DFT results

formula  symmetry  system  functional  remark  result  observed
Au4In3Sb  Cm  -  PBEsol  -  formation energy -0.18 eV atom⁻¹  -
PtAg8  I4/mmm  -  SOGGA  -  density of states N(E) averaged over approximately EF ± 0.2 eV 0.261 states/eV per atom  -
Zr4IrPt  P4/mcc  (101) slab, 6.3-Å-thick slab  r2SCAN  -  density of states N(E) averaged over approximately EF ± 0.2 eV 1.005 states/eV per atom  -
Mg2Ir2Si  P4/mbm  -  PBEsol  -  density of states N(E) averaged over approximately EF ± 0.2 eV 0.471 states/eV per atom; shear modulus (VRH average) 49.54 GPa; E_Hill 133.5 GPa; single-crystal elastic constant C11 246.5 GPa; single-crystal elastic constant C12 215.4 GPa; single-crystal elastic constant C13 70.68 GPa  -
V5Al  C2/m  Ti_{V} defect (site 2 of 3), 1/20 substitution  r2SCAN  -  cell parameter a 4.340 angstrom; unit cell dimension b 12.41 angstrom; length of lattice vector c 3.057 angstrom; average nearest-neighbor distance at the 14-coordinate dopant site 2.805 angstrom; change in average atomic volume 1.076 %  -
rock-salt gallium telluride  -  (001) slab, 17.4-Å-thick slab  LDA  doubtful: it includes the strain energy of another functional's geometry  E_surf 0.53 J m-2  -
Pb4Se3Te  Imm2  (100) slab, 12.4-Å-thick slab  HSE06  -  calculated band gap 1.09 eV  -
Mg3La2Zn3  R3m  (11-20) slab, 12.5-Å-thick slab  SG4  -  work function φ 3.36 eV  -
GeSi3  Pmmn  (001) slab, 21.9 Å thick hydrogen-passivated film  HSE12  -  calculated band gap 1.62 eV  -
Cd5HgSeTe5  P3m1  V_{Cd}⁰ defect (site 4 of 5), supercell size: 36 atoms  r2SCAN  -  average nearest-neighbor outward relaxation at the defect site -0.246 angstrom; max. displacement of host atoms 0.279 angstrom  -
La2OsFeSi4  Pm  -  PBEsol  -  atomic volume 18.2 Å³ per atom  -
SrMg2Pt  R3m  In_{Mg} defect (site 2 of 2), 6.25% In substitution  PBEsol  -  density of states N(E) averaged over approximately EF ± 0.4 eV 0.548 states/eV per atom  -
Fe2CoPt2Ni  P4mm  -  PBEsol+DMFT  -  largest long-lived d-shell local moment in the paramagnetic state 2.629 μB; largest instantaneous d-electron local moment 2.849 μB  -
La3Co2Ge4  C2/m  Si_{Ge} defect (3-fold site), 1/12 substitution  HISS  -  density of states N(E) averaged over approximately EF ± 0.4 eV 0.304 states/eV per atom  -
Ca3Ir2B  C2/c  (100) slab, 9.0-Å-thick slab  r²SCAN+SOC  -  density of states N(E) averaged over approximately EF ± 0.2 eV 0.542 states/eV per atom  -
Nb2VW  Fm-3m  -  PET-OMat-S (machine-learned potential)  -  atomic volume 16.6 Å³ per atom  -
MgZn4O5  R3m  N substituting for O (site 4 of 5), 20% N  r2SCAN  doubtful: the moment doesn't fit the electron count, so bands are partly filled on this k-mesh  cell spin magnetic moment 0.526 μB; maximum local spin moment 0.330 μB  -
NbMnFeAl  F-43m  (110) slab, 4.2-Å-thick slab  HISS  -  calculated band gap 0.00 eV  -
A15 Nb3Pt  Pm-3n  Pb substituting for Nb, 1 in 24  PET-OMat-S (machine-learned potential)  -  substitutional energy 1.52 eV  -
hexagonal potassium bismuthide  P63/mmc  -  HSE06  -  cell parameter a 6.189 angstrom; length of lattice vector c 10.99 angstrom; density ρ 2.971 g cm⁻³; mean NN distance 3.609 angstrom; minimum interatomic distance 3.573 angstrom  a = 6.19, c = 10.95 Å (DO18), density 2.98 g/cm³
Ir2Rh  I41/amd  (001) surface, 11.4 Å film  LDA  doubtful: it includes the strain energy of another functional's geometry  E_surf 3.22 J m-2  -
V2MoMn  Fm-3m  -  AM05  -  density of states N(E) averaged over approximately EF ± 0.4 eV 0.643 states/eV per atom  -
Fe5Ir  P4/mmm  (101) slab, 10.7-Å-thick slab  r2SCAN  -  E_surf 2.62 J m-2  -
Sc4PSe2S  P2/m  neutral Se-on-S antisite, 32-atom cell, from the pure elements  r2SCAN  -  formation energy E_f 0.68 eV  -
D022 vanadium trialuminide  I4/mmm  Pd_{V} defect, 1/9 substitution  PET-MAD-S 1.6 (machine-learned potential)  -  substitutional energy 0.29 eV  -
Sc3GeTe2  C2/c  Si_{Ge} defect, 1/6 substitution  PBEsol  -  substitutional energy 0.31 eV  -
Be2SnPbPAs3  P1  -  HSE06  -  formation energy -0.18 eV atom⁻¹  -
Zr3S3Se2Te  P3m1  P_{Se} defect (site 2 of 2), 12.5% P substitution  r²SCAN+D3(BJ)  -  cell parameter a 3.742 angstrom; length of lattice vector c 18.42 angstrom; average nearest-neighbor distance at the 3-coordinate dopant site 2.513 angstrom; change in average atomic volume -0.390 %  -
Sc2O2ClBr  Pmm2  -  r²SCAN+D3(BJ)  doubtful  CBM effective mass 1.71 mₑ  -
CaNiSi2  -  (11-20)-cut slab, ≈8-Å-thick layer with the outermost Ca substituted by La, indices in the ordered crystal's lattice basis  r2SCAN  -  density of states N(E) averaged over approximately EF ± 0.2 eV 0.393 states/eV per atom  -
Y2Fe3Si  P63/mmc  -  PET-OMat-S (machine-learned potential)  -  shear modulus (VRH average) 52.61 GPa; E_Hill 129.2 GPa; single-crystal elastic constant C11 163.2 GPa; single-crystal elastic constant C12 40.42 GPa; single-crystal elastic constant C13 39.64 GPa; single-crystal elastic constant C33 148.5 GPa  -
bismuth dioxide  P-1  Ru_{Bi} defect (6-fold site), 1/12 substitution  r2SCAN  -  substitutional energy -0.32 eV  -